Calculated properties

At the PET-OMAD-S+D3(BJ) (machine-learned potential) level, ordered Al0.5Ga0.5S in Cm, No. 8 (remark: without LO-TO splitting) shows a highest Γ-point phonon frequency of 438 cm⁻¹.
According to PET-MAD-S 1.6 (machine-learned potential), La2Zn2Cu in C2/m, No. 12 (remark: doubtful: it relaxed to a cell whose proportions differ from the given one's by over 8%; without LO-TO splitting) has a highest Γ-point phonon frequency of 177 cm⁻¹.
At the PET-OMAD-S (machine-learned potential) level, Ba3SnTe3S in Cm, No. 8 (remark: without LO-TO splitting) shows a highest Γ-point phonon frequency of 186 cm⁻¹.
At the PET-OMat-S (machine-learned potential) level, Co2AgSb4 in R-3m (remark: without LO-TO splitting) shows a highest Γ-point phonon frequency of 197 cm⁻¹.
At the PET-OMat-S (machine-learned potential) level, TaMoN2 in P-6m2, No. 187 (remark: without LO-TO splitting) shows a highest Γ-point phonon frequency of 607 cm⁻¹.
At the EAM (force field) level, Co5Cu2 in Immm, No. 71 (remark: without LO-TO splitting) shows a highest Γ-point phonon frequency of 301 cm⁻¹.
At the DFT-PBEsol level, C4H7I2NS2 in Cc, No. 9 (remark: without LO-TO splitting) shows a highest Γ-point phonon frequency of 3056 cm⁻¹.
At the MACE-MPA-0+D3(BJ) (machine-learned potential) level, In2Sc3BN6 in Pm (remark: without LO-TO splitting) shows a highest Γ-point phonon frequency of 1172 cm⁻¹.
At the PET-OMat-S (machine-learned potential) level, Co5Pd3 in R3m (remark: without LO-TO splitting) shows a highest Γ-point phonon frequency of 258 cm⁻¹.
According to SevenNet-l3i5 (machine-learned potential), Zr3CrAl3Si2 in P-62m, No. 189 (remark: without LO-TO splitting) has a highest Γ-point phonon frequency of 360 cm⁻¹.
At the PET-OMat-S (machine-learned potential) level, CsTlAg2Br4 in I222, No. 23 (remark: without LO-TO splitting) shows a highest Γ-point phonon frequency of 224 cm⁻¹.
At the PET-OMat-S+D3(BJ) (machine-learned potential) level, Ag2HfWO6 in Fm-3m, No. 225 (remark: without LO-TO splitting) shows a highest Γ-point phonon frequency of 928 cm⁻¹.